Computed values

Within r²SCAN-D4//ωB97X-D3(BJ), the gas-phase dissociative ionization e⁻ + PH(iPr) → PH⁺ + iPr + 2 e⁻ (remark: not checked against measurements) is found to have a thermochemical threshold energy at 0 K of 12.84 eV.
the BBr2⁺ + BBr2 + 2e⁻ channel in electron ionization of gaseous B2Br4 (parent molecule: diboron tetrabromide) was studied in B2GP-PLYP-D3(BJ)//ωB97X-D3(BJ) (remark: not checked against measurements), where its thermochemical threshold energy at 0 K equals 11.37 eV.
Within CCSD(T)//ωB97X-D3(BJ), the gas-phase dissociative ionization e⁻ + CoMe(CO) → CoMe + CO⁺ + 2 e⁻ (remark: not checked against measurements; spin-contaminated) is found to have a thermochemical threshold energy at 0 K of 15.58 eV.
the gas-phase dissociative electron attachment e⁻ + MoO2(Me-amd) → MoO2⁻ + Me-amd (Me-amd: N,N'-dimethylacetamidinato) was studied in B2GP-PLYP-D3(BJ)//ωB97X-D3(BJ) (remark: not checked against measurements), where its thermochemical threshold energy at 0 K equals 3.42 eV.
Within PBE0-D3(BJ)//ωB97X-D3(BJ), the gas-phase dissociative electron attachment e⁻ + CrO2Me2 → Cr(O)Me2 + O⁻ (remark: not checked against measurements; the double hybrid and the other functionals disagree) is found to have a thermochemical threshold energy at 0 K of 3.30 eV.
the reaction RhF(OH)(g) + e⁻ → RhF(g) + OH⁺(g) + 2e⁻ was studied in ωB97M-V//ωB97X-D3(BJ) (remark: not checked against measurements), where its thermochemical threshold energy at 0 K equals 16.27 eV.
Within r²SCAN-D4//ωB97X-D3(BJ), dissociative ionization of gas-phase SbH2(NH2) by electron impact to give SbH(NH2)⁺ + H + 2e⁻ (remark: not checked against measurements) is found to have a thermochemical threshold energy at 0 K of 9.93 eV.
Within CCSD(T)//ωB97X-D3(BJ), dissociative ionization of gas-phase SiH2Br2 by electron impact to give SiH2Br⁺ + Br + 2e⁻ (remark: not checked against measurements) is found to have a thermochemical threshold energy at 0 K of 11.67 eV.
the formation of the loosely bound complex NBr⁻ and a free O atom by DEA to BrNO in the gas phase was studied in PBE0-D3(BJ)//ωB97X-D3(BJ) (remark: not checked against measurements), where its thermochemical threshold energy at 0 K equals 4.30 eV.
Within r²SCAN-D4//ωB97X-D3(BJ), free-electron attachment to vapor-phase C2F5CH=CH2 with dissociation into CF3CF2CHCH and H⁻ (parent molecule: 3,3,4,4,4-pentafluoro-1-butene) (remark: not checked against measurements) is found to have a thermochemical threshold energy at 0 K of 3.89 eV.
the gas-phase dissociative ionization e⁻ + Si(allyl)H3 → Si(allyl)H2⁺ + H + 2 e⁻ was studied in ωB97M-V//ωB97X-D3(BJ) (remark: not checked against measurements), where its thermochemical threshold energy at 0 K equals 10.29 eV.
the gas-phase dissociative electron attachment e⁻ + Ge(O)Me2 → Ge(O)Me + CH3⁻ was studied in PBE0-D3(BJ)//ωB97X-D3(BJ) (remark: not checked against measurements), where its thermochemical threshold energy at 0 K equals 2.87 eV.
Within r²SCAN-D4//ωB97X-D3(BJ), dissociative ionization of gas-phase SiClBr2I by electron impact to give SiClBrI⁺ + Br + 2e⁻ (remark: not checked against measurements) is found to have a thermochemical threshold energy at 0 K of 11.27 eV.
the gas-phase dissociative electron attachment e⁻ + MeCpH → C5H5 (SMILES [C]1=CC=CC1) + CH3⁻ (parent molecule: 1-methylcyclopentadiene) was studied in r²SCAN-D4//ωB97X-D3(BJ) (remark: not checked against measurements), where its thermochemical threshold energy at 0 K equals 4.39 eV.
the reaction SiF2(SH)(g) + e⁻ → SiF2(g) + SH⁺(g) + 2e⁻ was studied in PBE0-D3(BJ)//ωB97X-D3(BJ) (remark: not checked against measurements), where its thermochemical threshold energy at 0 K equals 12.31 eV.
the gas-phase dissociative electron attachment e⁻ + GaCl(OMe) → GaCl⁻ + OCH3 was studied in CCSD(T)//ωB97X-D3(BJ) (remark: not checked against measurements), where its thermochemical threshold energy at 0 K equals 1.32 eV.
the gas-phase dissociative ionization e⁻ + SbH2(NHMe) → SbH(NHMe)⁺ + H + 2 e⁻ was studied in B2GP-PLYP-D3(BJ)//ωB97X-D3(BJ) (remark: not checked against measurements), where its thermochemical threshold energy at 0 K equals 9.46 eV.
the gas-phase dissociative electron attachment e⁻ + SbH2(iPr) → SbH2⁻ + iPr was studied in PBE0-D3(BJ)//ωB97X-D3(BJ) (remark: not checked against measurements), where its thermochemical threshold energy at 0 K equals 0.74 eV.
the process e⁻ + HfCl2(NH2) → HfCl2 + NH2⁻ (dissociative attachment, gas phase) was studied in ωB97M-V//ωB97X-D3(BJ) (remark: not checked against measurements), where its thermochemical threshold energy at 0 K equals 3.75 eV.
Within r²SCAN-D4//ωB97X-D3(BJ), the gas-phase dissociative ionization e⁻ + CClI → CCl⁺ + I + 2 e⁻ is found to have a thermochemical threshold energy at 0 K of 11.12 eV.
the gas-phase ion-pair formation e⁻ + BMe2(SiCl3) → BMe2⁺ + SiCl3⁻ + e⁻ was studied in ωB97M-V//ωB97X-D3(BJ) (remark: not checked against measurements), where its thermochemical threshold energy at 0 K equals 6.75 eV.
the TaH2 + H⁻ channel of DEA to gaseous TaH3 was studied in r²SCAN-D4//ωB97X-D3(BJ) (remark: not checked against measurements; a ground state's spin is unsure), where its thermochemical threshold energy at 0 K equals 2.44 eV.
Within PBE0-D3(BJ)//ωB97X-D3(BJ), the gas-phase ion-pair formation e⁻ + Ge(OH)(dmamp) → Ge(dmamp)⁺ + OH⁻ + e⁻ (dmamp: 1-dimethylamino-2-methyl-2-propoxo) (remark: not checked against measurements) is found to have a thermochemical threshold energy at 0 K of 7.88 eV.
Within B2GP-PLYP-D3(BJ)//ωB97X-D3(BJ), the process e⁻ + SiOF(OH) → SiOF + OH⁻ (dissociative attachment, gas phase) (remark: not checked against measurements) is found to have a thermochemical threshold energy at 0 K of 3.54 eV.
Within ωB97M-V//ωB97X-D3(BJ), the gas-phase ion-pair formation e⁻ + Ga(O)Me → GaO⁻ + CH3⁺ + e⁻ (remark: not checked against measurements) is found to have a thermochemical threshold energy at 0 K of 10.10 eV.
Within r²SCAN-D4//ωB97X-D3(BJ), the gas-phase dissociative ionization e⁻ + AlH(iBu) → AlH⁺ + iBu + 2 e⁻ (remark: not checked against measurements) is found to have a thermochemical threshold energy at 0 K of 9.93 eV.
Within PBE0-D3(BJ)//ωB97X-D3(BJ), dissociative ionization of gas-phase MoOS2 by electron impact to give MoOS⁺ + S + 2e⁻ (remark: not checked against measurements) is found to have a thermochemical threshold energy at 0 K of 12.50 eV.
Cl⁺ fragment ion production via e⁻ + TaCl2Br → TaClBr + Cl⁺ + 2e⁻ in the gas phase was studied in CCSD(T)//ωB97X-D3(BJ) (remark: not checked against measurements; a ground state's spin is unsure), where its thermochemical threshold energy at 0 K equals 17.56 eV.
the gas-phase dissociative ionization e⁻ + BMe2(StBu) → BMe2⁺ + StBu + 2 e⁻ was studied in PBE0-D3(BJ)//ωB97X-D3(BJ) (remark: not checked against measurements), where its thermochemical threshold energy at 0 K equals 10.48 eV.
Within ωB97M-V//ωB97X-D3(BJ), the gas-phase dissociative ionization e⁻ + Ta(SiCl3)Cl4 → Ta(SiCl3)Cl3 + Cl⁺ + 2 e⁻ (remark: not checked against measurements) is found to have a thermochemical threshold energy at 0 K of 16.68 eV.
Within CCSD(T)//ωB97X-D3(BJ), the gas-phase ion-pair formation e⁻ + TaCl4I → TaCl4⁺ + I⁻ + e⁻ (remark: not checked against measurements) is found to have a thermochemical threshold energy at 0 K of 6.30 eV.
the gas-phase dissociative ionization e⁻ + TaCl2(OEt) → TaCl2⁺ + OEt + 2 e⁻ was studied in B2GP-PLYP-D3(BJ)//ωB97X-D3(BJ) (remark: not checked against measurements; a structure keeps a stray imaginary mode), where its thermochemical threshold energy at 0 K equals 12.92 eV.